DFT results

[HSE06 hybrid DFT] Al–O glass (40 at.% Al and 60 at.% O), holes trapped by the film itself, averaged over sites (remark: this method missed its lab check; a learned potential made the glass): unrelaxed charge transition level from E_VBM, +2 → +1 in the +2 geometry = 5.09 eV, vertical charge transition level below the CBM, charge +2 to +1 = 0.39 eV, unrelaxed charge transition level from E_VBM, +1 → 0 in the +1 geometry = 2.55 eV, vertical charge transition level below the CBM, charge +1 to 0 = 2.92 eV
[r²SCAN+rVV10] Al₀.₄₇Hf₀.₃₆W₀.₁₇O₁.₉₃₅ glass (remark: a learned potential made the glass): specific heat capacity in the harmonic approximation at 500 K = 0.453 J/g·K, specific heat capacity in the harmonic approximation at 600 K = 0.473 J/g·K
[r2SCAN meta-GGA] non-crystalline Si₂₅Al₄.₃Ta₄O₆₆.₆ (remark: a learned potential made the glass): energy of formation (E_form) = -2.911 eV per atom
[r²SCAN+rVV10] Si-C glass (25 at.% C, balance Si, density 2.384 g/cm³) (remark: a learned potential made the glass; this method failed its lab check; its conductivities tend to be low): κ_AF at 100 K = 0.395 W m-1 K-1, κ_AF at 150 K = 0.556 W m-1 K-1, κ_AF at 200 K = 0.654 W m-1 K-1, κ_AF at 250 K = 0.715 W m-1 K-1, κ_AF at 400 K = 0.797 W m-1 K-1, κ_AF at 500 K = 0.820 W m-1 K-1
[r²SCAN+rVV10] W₀.₄Pb₀.₃₆Te₀.₂₄O₂.₀₄ glass (remark: a learned potential made the glass): dielectric constant (electronic part) = 4.27, static dielectric constant = 21.1
[r²SCAN+rVV10] amorphous Ga12Se74Te14 (remark: a learned potential made the glass): specific heat capacity in the harmonic approximation at 100 K = 0.216 J/g·K, specific heat capacity in the harmonic approximation at 150 K = 0.251 J/g·K, specific heat capacity in the harmonic approximation at 200 K = 0.268 J/g·K, specific heat capacity in the harmonic approximation at 250 K = 0.277 J/g·K, specific heat capacity in the harmonic approximation at 300 K = 0.282 J/g·K, specific heat capacity in the harmonic approximation at 400 K = 0.287 J/g·K
[r²SCAN+rVV10] Al₀.₃₉B₀.₂₂Ca₀.₂Si₀.₁₉O₁.₄₉₅ glass (remark: a learned potential made the glass): mass density = 2.709 g/cm3, E = 83.468 GPa, mean number of nearest neighbours around a cation = 4.435, average bond distance = 1.877 Å, formation energy relative to the pure elements = -3.077 eV per atom
[r²SCAN+rVV10] Zr₀.₇₆Y₀.₂₄O₁.₈₈ glass (remark: a learned potential made the glass): minimum thermal conductivity κ_min at 300 K from the Cahill model = 1.0 W m-1 K-1, Cahill minimum lattice thermal conductivity κ_min at high temperature = 1.2 W m-1 K-1, P-wave velocity V_P = 5.87 km s⁻¹, transverse acoustic velocity = 3.07 km s⁻¹
[r²SCAN+rVV10] Ti₀.₇₁La₀.₁₇Hf₀.₁₂O₁.₉₁₅ glass (remark: a learned potential made the glass): mass density = 5.169 g/cm3, E = 109.927 GPa, mean number of nearest neighbours around a cation = 6.188, average bond distance = 2.097 Å, formation energy relative to the pure elements = -3.467 eV per atom
[r²SCAN+rVV10] Al₀.₅₄Hf₀.₃₂Zr₀.₁₄O₁.₇₃ glass (remark: a learned potential made the glass): average Born dynamical charge of aluminum = 2.93 e, average Born dynamical charge of hafnium = 4.79 e, average Born dynamical charge of oxygen = -2.20 e, average Born dynamical charge of zirconium = 4.88 e
[r²SCAN+rVV10] amorphous Sn34Ga33In33 oxide (remark: a learned potential made the glass; this method failed its lab check; its conductivities tend to be low): κ_AF at 600 K = 0.911 W m-1 K-1
[r²SCAN+rVV10] Al₀.₅₉Si₀.₃₃Sr₀.₀₈O₁.₆₂₅ glass (remark: a learned potential made the glass): mass density = 3.000 g/cm3, E = 102.252 GPa, mean number of nearest neighbours around a cation = 4.531, average bond distance = 1.860 Å, formation energy relative to the pure elements = -3.145 eV per atom